LuRu2Si2 (I4/mmm) was studied in PET-OMAD-S (machine-learned potential), where its K0 equals 159 GPa.